{"formula": "CdZn2O3", "sg": "P3m1", "xc": "DFT-PBEsol", "V/N [Å^3/atom]": 13}